We ran RS-DDH on Al2O6Zn3 (R3m, no. 160) (same cell size and shape as Zn3Ga2O6) and found that its computed direct gap Eg,dir is 4.305 eV.
We ran GFN1-xTB (tight binding) on TiGe3C4 (P3m1) and found that its C13 is 81.21 GPa, its C33 is 295.2 GPa, its C44 is 59.70 GPa, its Voigt-Reuss-Hill Poisson ratio ν_VRH is 0.280, its polycrystalline longitudinal sound velocity is 7.062 km/s and its S-wave velocity of the polycrystalline material is 3.902 km/s.
We ran r2SCAN+D3(BJ) on CCaFO3Rb (P-6m2, no. 187) and found that its computed direct gap Eg,dir is 5.007 eV.
When GeTeY (P4/nmm, no. 129) is calculated with PET-MAD-S 1.6 (machine-learned potential) (remark: without LO-TO splitting), the maximum zone-center phonon frequency (no LO-TO splitting) is 171 cm-1.
We ran SCAN on IrNiV6 (Pm-3, no. 200) and found that its D(E) averaged from about 0.2 eV below to about 0.2 eV above EF is 0.947 states/eV per atom.
We ran DFT (PBEsol) on Ag2Au2InSb (P-4m2, no. 115) and found that its V/N is 21.8 A^3/atom.
When Mg2GeSiN4 (I-4) is calculated with PET-OMAD-S+D3(BJ) (machine-learned potential), the VRH shear modulus G is 83.71 GPa, the VRH-averaged elastic modulus E is 215.5 GPa, the C11 is 281.5 GPa, the C12 is 101.8 GPa, the C13 is 148.6 GPa and the C33 is 179.6 GPa.
We ran r2SCAN meta-GGA on Fr2AgAsCl6 (Fm-3m) (+2.4% biaxial strain in the (001) plane) (remark: without LO-TO splitting) and found that its maximum zone-center phonon frequency (no LO-TO splitting) is 254 cm-1.
We ran HSE06 hybrid DFT on Cl6MgMo (R-3, no. 148) (remark: doubtful) and found that its computed band gap Eg is 1.20 eV.
We ran SevenNet-l3i5 (machine-learned potential) on Hf3IrRu2 (P4/mmm, no. 123) and found that its C44 is 40.96 GPa, its Voigt-Reuss-Hill Poisson ratio ν_VRH is 0.438, its polycrystalline longitudinal sound velocity is 4.110 km/s, its S-wave velocity of the polycrystalline material is 1.368 km/s and its θD from elastic constants is 179.2 K.
When Ga3AlP3Sb (R3m) is calculated with DFT (PBEsol), the V/N is 22.2 A^3/atom.
We ran HSE06 hybrid DFT on ordered In1.5Al0.5O3 (P-6m2, no. 187) and found that its computed direct gap Eg,dir is 3.242 eV.
When Cr2O6SbSc (R3, no. 146) is calculated with HISS (remark: not the ground state), the highest spin moment of any atom is 2.603 μ_B.
We ran r2SCAN meta-GGA on F6TaZn (P312, no. 149) and found that its V/N is 12.7 A^3/atom.
We ran DD-RSH-CAM on At6H3LaSc2 (Cm, no. 8) (same cell size and shape as LaSc2F3At6) and found that its computed direct gap Eg,dir is 3.327 eV.
When ordered Cs0.5K0.5Ga0.5In0.5Cl3 (R3, no. 146) is calculated with DFT (PBEsol), the ε(0) is 14.9.
When Hf3ZrN3 (R3m) is calculated with DFT (PBEsol), the V/N is 13.1 A^3/atom.
When LaYSb (P4/nmm) is calculated with DFT (PBEsol), the computed band gap Eg is 0.00 eV.
We ran r2SCAN meta-GGA on Ruddlesden-Popper Ba2O4Sn (I4/mmm, no. 139) and found that its computed direct gap Eg,dir is 3.761 eV.
When AlCV2 MAX phase (+4.5% uniaxial deformation along [1-100]) is calculated with HSE06 hybrid DFT, the lowest optical phonon frequency at Γ (imaginary shown as negative) is 113.8 cm-1.
We ran r2SCAN+D3(BJ) on ordered In0.25Ga0.75Te0.75S0.25 (P3m1, no. 156) (under 1 GPa pressure) and found that its lowest optical phonon frequency at Γ (imaginary shown as negative) is 21.29 cm-1.
When Fe2MoNSc (P4/mmm, no. 123) is calculated with r2SCAN meta-GGA, the V/N is 12.9 A^3/atom.
When Rh5W3 (Amm2, no. 38) is calculated with r2SCAN meta-GGA, the heat of formation is -0.19 eV per atom.
We ran DFT-LDA on Cs5F4Cl (C2/m) (+2.25% shear strain between [100] and [010]) and found that its energy relative to the unstrained structure is 1.041 meV per atom and its τ is 0.566 GPa.
We ran DFT (PBEsol) on Ag3As2K3 (R-3m, no. 166) and found that its highest zone-center phonon frequency of the computed cell is 242.8 cm-1.
When 3R-NbSe2 (R3m, no. 160) (-1% uniaxial deformation along [11-20]) is calculated with r2SCAN-L, the D(E) averaged from about 0.2 eV below to about 0.2 eV above EF is 0.964 states/eV per atom and the mean Fermi velocity ⟨vF⟩ is 2.211 10⁵ m/s.
We ran LC-ωPBE on KLaO6Sn2 (Imm2, no. 44) and found that its V/N is 13.0 A^3/atom.
We ran r2SCAN meta-GGA on AuBi3Co (P21/m, no. 11) (ε_biax = -1% in the (001) plane) and found that its maximum first-shell Bi–neighbour separation r_max is 2.990 Å and its out-of-plane strain normal to (001) is 1.395 %.
We ran DFT (PBEsol) on ordered In0.5Al1.5NAs (Cm, no. 8) and found that its S-wave velocity of the polycrystalline material is 2.497 km/s and its θD from elastic constants is 327.9 K.
When RaS2 (C2/c) is calculated with DFT (PBEsol), the VRH shear modulus G is 10.84 GPa, the VRH-averaged elastic modulus E is 29.56 GPa, the Voigt-Reuss-Hill Poisson ratio ν_VRH is 0.364, the polycrystalline longitudinal sound velocity is 3.100 km/s and the S-wave velocity of the polycrystalline material is 1.434 km/s.
When Ag2O3 (Fdd2, no. 43) (+3% uniaxial deformation along [001]) is calculated with r2SCAN meta-GGA, the energy relative to the unstrained structure is 1.276 meV per atom and the uniaxial tensile stress (negative in compression) is 1.074 GPa.
When Ag5La (P6/mmm, no. 191) is calculated with HSE06 hybrid DFT, the lowest optical phonon frequency at Γ (imaginary shown as negative) is 21.31 cm-1.